DFT results

Formula & Space group & System & Theory & Remark & Result \\
\hline
interstitial Sr in amorphous SiO2 & - & charge +1, Fermi level at mid-gap, mean over cells' lowest sites & r2SCAN+rVV10 on r2SCAN geometries & not checked against measurements; a learned potential made the glass; charge or spin leaves the guest in some cells & solution energy referenced to bulk Sr -1.43 eV; solution energy referenced to the isolated Sr atom -3.41 eV \\
orthorhombic TiSi & Pnma, no. 62 & N bound to the Si vacancy, N next to 5 Ti, including the vacancy's formation, N taken from N2 gas, removed Si referred to the pure element & r2SCAN+rVV10 on rescaled r2SCAN geometries & not checked against measurements & dissolution energy neglecting zero-point vibrations 0.64 eV; ZPE-corrected solution energy (ZPE from r2SCAN) 0.65 eV \\
amorphous Nb2O5 & - & one Ne atom, at one cell's lowest site, centred 2.61 Å from the nearest atom of the undisturbed glass, closest contact Ne to O 2.67 Å & rev-vdW-DF2 on r2SCAN+rVV10 geometries & not checked against measurements; a learned potential made the glass & solution energy E_sol (gas-phase reference, negative = bound) 0.02 eV \\
CoSi2 & Fm-3m & Ta on Si's site & RPBE on r2SCAN geometries & not checked against measurements & dissolution energy of Ta with elemental bulk Ta and Si as reference states 0.47 eV \\
amorphous Si4O5N2 network & - & one NH3 molecule, at one cell's lowest site, centred 2.43 Å from the nearest atom of the undisturbed glass, closest contact N to Si 1.84 Å & PBE0-D3(BJ) on r2SCAN+rVV10 geometries & not checked against measurements; a learned potential made the glass; bonds of the glass change & solution energy E_sol (gas-phase reference, negative = bound) -2.00 eV \\
Al3Sc & Pm-3m & W on Sc's site, rich limits set by the pure elements or spontaneous vacancies, ignoring other compounds & PBEsol on r2SCAN geometries & not checked against measurements & W impurity formation energy in the Al-rich limit, referenced to bulk W 0.42 eV; W impurity formation energy in the Sc-rich limit, referenced to bulk W 2.30 eV \\
one Sn interstitial in carbon-doped oxide (SiCOH) with one in four bridges being CH2 & - & charge +2, Fermi level at mid-gap, mean over cells' lowest sites & r2SCAN & not checked against measurements; the glass is a bond-switching model & solution energy referenced to bulk Sn 4.16 eV; solution energy referenced to the isolated Sn atom 1.03 eV \\
interstitial Li in amorphous TaN & - & relaxed from the largest voids, mean over sites & PBEsol on r2SCAN geometries & not checked against measurements; a learned potential made the glass; the glass settled further at some sites & solution energy referenced to bulk Li -0.81 eV \\
tetragonal WSi2 & I4/mmm, no. 139 & interstitial B (B_i), most stable site, B next to 4 Si and 4 W, B taken from α-rhombohedral B & r2SCAN+rVV10 on rescaled r2SCAN geometries & not checked against measurements & dissolution energy neglecting zero-point vibrations 2.76 eV \\
tetragonal TiAl3 & I4/mmm, no. 139 & Ga at the Al position (Ga_Al), the lowest of the inequivalent sites, rich limits set by the pure elements or spontaneous vacancies, ignoring other compounds & r2SCAN & not checked against measurements & Ga impurity formation energy in the Ti-rich limit, referenced to bulk Ga -0.61 eV; Ga impurity formation energy in the Al-rich limit, referenced to bulk Ga -0.03 eV \\
hexagonal Ti5Si3 & P6_3/mcm, no. 193 & Li at the Ti position (Li_Ti), the lowest of the inequivalent sites & optB86b-vdW on r2SCAN geometries & not checked against measurements & dissolution energy of Li with elemental bulk Li and Ti as reference states 1.46 eV \\
tetragonal CuAl2 & I4/mcm, no. 140 & Ru at the Al position (Ru_Al), rich limits set by the pure elements or spontaneous vacancies, ignoring other compounds & RPBE on r2SCAN geometries & not checked against measurements & Ru impurity formation energy in the Cu-rich limit, referenced to bulk Ru -0.02 eV; Ru impurity formation energy in the Al-rich limit, referenced to bulk Ru 0.21 eV \\
excess Cu atom dissolved in fluorosilicate glass (SiOF) at 7% F & - & charge +1, Fermi level at mid-gap, mean over cells' lowest sites & r2SCAN & not checked against measurements; the glass is a bond-switching model & solution energy referenced to bulk Cu 2.13 eV; solution energy referenced to the isolated Cu atom -1.77 eV \\
cubic ZrN & Fm-3m, no. 225 & Ta at the Zr position (Ta_Zr), rich limits set by the pure elements or spontaneous vacancies, ignoring other compounds & r2SCAN & not checked against measurements & Ta impurity formation energy in the Zr-rich limit, referenced to bulk Ta 1.52 eV; Ta impurity formation energy in the N-rich limit, referenced to bulk Ta -0.69 eV \\
Cu dissolved interstitially in amorphous silicon nitride SiN:H with 20% H & - & charge +2, Fermi level at mid-gap, mean over cells' lowest sites & HSE06 on r2SCAN geometries & not checked against measurements; the glass is a bond-switching model; the glass settled further in some cells; the guest binds to a flaw of the glass in some cells & solution energy referenced to the isolated Cu atom 0.26 eV \\
organosilicate glass (SiCOH) with two methyl groups to three Si (modelled as Si27C18O45H54) & - & one CO2 molecule, at one cell's lowest site, centred 2.54 Å from the nearest atom of the undisturbed glass, closest contact O to H 2.63 Å & r2SCAN+rVV10 & not checked against measurements; the glass is a bond-switching model & solution energy E_sol (gas-phase reference, negative = bound) -0.48 eV; ZPE correction to the solution energy 0.02 eV \\